Calculated properties

Calculations on the reaction CH2NH2* → CH2* + NH2* on Ru/Si-terminated CsCl-type RuSi(110) with optB88-vdW//rev-vdW-DF2 (remark: the same calculation in rev-vdW-DF2 missed its lab check; the barrier may be too low, as DFT didn't follow the whole path) yield a barrier height from the adsorbed reactant to the transition state of 1.13 eV. Calculations on one H2 molecule in Si$_{3}$N$_{4}$ in non-crystalline form (diffusion bottleneck in a single cell, its center 1.76 Å from the closest atom of the guest-free glass, closest contact d(H–N) = 1.89 Å) with r2SCAN on r2SCAN+rVV10 geometries (remark: not checked against measurements; a learned potential made the glass; for the intact gas, which may also react with the glass; the gas reacts beyond the saddle) yield a permeation barrier (highest point on the lowest-barrier path through the glass, relative to the free gas) of 2.85 eV and an overall diffusion barrier along the optimal minimum-energy path (MEP) through the glass, referenced to the lowest-energy site of 2.71 eV. With PBEsol, we obtain for rhombohedral GeP$_{3}$ in R-3m (relaxed using the r2SCAN functional) a Fermi velocity averaged over the Fermi surface of 8.17 ×10⁵ m/s. With PBEsol ΔSCF on r2SCAN+rVV10 geometries, we obtain for a Si atom (in ClH2Si; bonded to 2 H and Cl, and to 3 Mo of the surface) of the adsorbed product of the step SiH2Cl2 → SiH2Cl* + Cl* on clean Mo(110) (coverage = 0.89/nm2) (remark: its lab check passed, but had no case like this; the product may have lower forms) a Si 2p3/2 core-level binding energy (CLBE, Fermi-level reference, aligned to one measured peak) of 100.41 eV. With r2SCAN+rVV10, we obtain for a vacuum-separated HfO$_{2}$ (001) slab containing 4 cation planes and constructed from the tetragonal structure (space group P42/nmc) (Miller indices refer to a 3.6 × 3.6 × 5.2 Å cell, 2 O per 25 Å² cell on each surface replaced by 2 F each) (remark: not checked against measurements; the film left that phase as it relaxed, and what it became depends on the search; the k-mesh can miss a band edge) an ionisation potential averaged over the two faces of 8.61 eV, an E$_{ea}$ averaged over the two sides of 3.29 eV and a calculated energy gap (counting any surface states) of 5.32 eV. Calculations on a freestanding (0001)-oriented film of wurtzite AlN (P63mc, 6 cation layers thick) (2×2 surface unit cell, area 33 Å², 2 F⁻ added to the positively charged face and an equal number of H⁺ to the negatively charged face) with r2SCAN+rVV10 (remark: not checked against measurements) yield a relative change in interlayer spacing from the bulk value for cation layers 1 and 2 (layer 1 at the positive face of the polarisation) of -5.4 %, a relative change in interlayer spacing from the bulk value for cation layers 2 and 3 (layer 1 at the positive face of the polarisation) of -2.0 %, a relative change in interlayer spacing from the bulk value for cation layers 3 and 4 (layer 1 at the positive face of the polarisation) of -2.2 %, a relative change in interlayer spacing from the bulk value for cation layers 4 and 5 (layer 1 at the positive face of the polarisation) of -2.0 % and a relative change in interlayer spacing from the bulk value for cation layers 5 and 6 (layer 1 at the positive face of the polarisation) of -2.9 %. Calculations on an O atom (neighbours Ga at 1.81 Å (which has 3 O), Zn at 1.87 Å (4 O), Zn at 1.91 Å (4 O); 2.89 Å from the defect) at an O vacancy (charge +1; the missing O was bonded to 2 Ga and 2 Zn; nearest metals Ga at 1.8 Å, Zn at 2.2 Å, Zn at 2.4 Å, Ga at 3.0 Å and Zn at 3.1 Å) in In-Ga-Zn oxide (amorphous, 1:3:6 metal atomic ratio) with HSE06 on r2SCAN geometries (remark: not checked against measurements; a learned potential made the glass; it may ionize in a larger cell; this form is never the stable one in HSE06) yield a ¹⁷O Fermi contact term of -72.6 MHz, a smallest-magnitude principal value of the ¹⁷O hyperfine tensor of -63.7 MHz, a principal value of A(¹⁷O) with the second-largest magnitude of -64.7 MHz and a principal value of A(¹⁷O) with the largest magnitude of -89.3 MHz. Calculations on CH$_{3}$N(CH$_{2}$)CH$_{2}$CH$_{2}$N(CH$_{3}$)CH$_{3}$ on Si-terminated CoSi$_{2}$(111) with optB88-vdW//rev-vdW-DF2 (remark: the same calculation in rev-vdW-DF2 missed its lab check) yield a formation energy taking CH$_{4}$(g), NH$_{3}$(g) and H$_{2}$(g) as reference states of 4.71 eV. Calculations on the gas-phase dissociative electron attachment e⁻ + GeF3(NH2) → GeF3 + NH2⁻ with r2SCAN-D4//ωB97X-D3(BJ) (remark: not checked against measurements) yield a thermodynamic threshold energy at 0 K of 3.07 eV. With r2SCAN, we obtain for an O atom (bonded to 1 Ga and 3 Zn; 3.58 Å from the defect) at interstitial H (charge +1; as a hydroxyl; nearest metals Ga at 2.4 Å, Zn at 2.4 Å, Zn at 2.4 Å, Zn at 2.7 Å and Zn at 2.9 Å) in amorphous GaZnO_x (Ga/Zn = 1/2) (remark: such values missed their lab check; a learned potential made the glass; includes a lasting rearrangement of the glass) a nuclear quadrupole coupling constant C_Q of ¹⁷O of -2.70 MHz and a quadrupole asymmetry parameter η of 0.80. Calculations on the reaction Ru(CH2CHCHCH2)(PhEt)* → Ru(cyclo[C(CHCH3)CHCHCHCHCH])(CH2CHCHCH2)* + H* on Ru(0001) (PhEt: ethylbenzene) with r2SCAN+rVV10//rev-vdW-DF2 (remark: this method puts whole depositions too far uphill) yield a ΔE of reaction with adsorbates at infinite separation of -1.41 eV. With HSE06 on r2SCAN+rVV10 geometries, we obtain for hexagonal wurtzite Al$_{0.75}$Sc$_{0.25}$N with a cation-site Zn fraction of 8.33% and an anion-site O fraction of 8.33% (fully relaxed, one Al$_{32}$Sc$_{12}$Zn$_{4}$N$_{44}$O$_{4}$ SQS, lowest unconstrained polarization switching pathway found for 48 f.u.) a calculated energy gap (at the transition state) of 3.75 eV. With ωB97M-V//ωB97X-D3(BJ), we obtain for Br atom loss from gaseous MoO$_{2}$Br to form MoO$_{2}$ (remark: not checked against measurements) a bond dissociation energy at 0 K of 3.82 eV. With ωB97M-V/C-PCM//B3LYP-D4, we obtain for hydrolytic cleavage of the aluminum–antimony bond of the AlSb model compound Al(OH)$_{2}$(H$_{2}$O)-SbH$_{2}$ by H$_{3}$O⁺ in aqueous acid (hydrolysis in 1 M etchant with 3 extra explicit solvent waters) (remark: this method missed its lab check; includes the metal's uptake of water; the metal may hold too few waters) a ΔG(separated reactants → reactant complex) at 25 °C of -13.5 kJ mol⁻¹, a Gibbs energy of the first transition state relative to the separated reactants (Al-Sb breaks, 25 °C) of 31.7 kJ/mol, a Gibbs energy of the intermediate relative to the separated reactants (with the bond broken and no new group other than water on the metal, 25 °C) of 17.2 kJ/mol and a Gibbs free energy of the product complex relative to the separated reactants at 25 °C of -66.2 kJ mol⁻¹. Calculations on dissociative electron capture by gaseous WO(NH$_{2}$)$_{2}$ to give W(NH$_{2}$)$_{2}$⁻ and atomic oxygen with CCSD(T)//ωB97X-D3(BJ) (remark: not checked against measurements; some of this molecule's thresholds have a large triples correction) yield a thermodynamic threshold energy at 0 K of 7.25 eV. Calculations on a Cl atom (in Cl2Ga; bonded to Ga) of reacted GaCl3 (split into Cl2Ga (on Ir) and Cl (on Ir)) on clean Ir(111) (coverage = 0.98/nm2) with RPBE ΔSCF on r2SCAN+rVV10 geometries (remark: its lab check passed, but had no case like this; other products may be lower) yield a Cl 2p3/2 core-level binding energy (CLBE, Fermi-level reference, aligned to one measured peak) of 198.11 eV.